Calculated properties

Within r²SCAN, Cd1 Hg1 S2 Se2 Zn2 (P3m1) (superlattice period 1 + 1) is found to have a CBM effective mass of 0.11 m0.
Ag1 In2 Na1 Se4 (Pc) (superlattice period 2 + 2) was studied in DFT-LDA, where its CBM effective mass equals 0.08 m0.
Within GGA-PBEsol, CsCdBr3 (P63/mmc) is found to have a CBM effective mass of 0.31 m0.
Ba2 Se3 Sr2 Te1 (P4/mmm) (superlattice period 1 + 1) was studied in revTPSS, where its CBM effective mass equals 0.39 m0.
SnGeC2 (P63mc) was studied in GGA-PBE, where its CBM effective mass equals 0.15 m0.
Hf1 O6 Pb2 Zr1 (P4mm) (superlattice period 2 + 2) was studied in WC, where its CBM effective mass equals 0.32 m0.
Within r²SCAN, O6 Te1 W1 (R-3) (superlattice period 1 + 1) is found to have a CBM effective mass of 0.60 m0.
Within DFT-LDA, ordered In$_{0.5}$Al$_{0.5}$P (Pmc2$_1$) is found to have a CBM effective mass of 0.30 m0.
Within GLLB-SC, O3 Pb1 Ti1 (Amm2) is found to have a CBM effective mass of 1.01 m0.
Within r²SCAN, ordered ZnS$_{0.75}$Se$_{0.25}$ (Cm) is found to have a CBM effective mass of 0.18 m0.
low-cristobalite AlPO$_4$ was studied in GGA-PBE, where its CBM effective mass equals 0.52 m0.
Within DFT-LDA, ordered Cd$_{0.5}$Zn$_{0.5}$S (P3m1) is found to have a CBM effective mass of 0.13 m0.
Within GGA-PBEsol, Cd1 Mg2 Te4 Zn1 (P-4m2) (superlattice period 3 + 3) is found to have a CBM effective mass of 0.12 m0.
Mo2 S4 Se3 Te1 W2 (Pm) (superlattice period 2 + 2) was studied in GFN1-xTB (tight binding) (remark: doubtful: it relaxed to a cell whose proportions differ from the given one's by over 8%), where its CBM effective mass equals 1.01 m0.
Within mBJ, ordered Mg$_{0.5}$Zn$_{0.5}$Te (P-4m2) is found to have a CBM effective mass of 0.22 m0.
Within DFT-LDA, ordered SnSe$_{0.5}$S$_{0.5}$ (Pmc2$_1$) is found to have a CBM effective mass of 0.18 m0.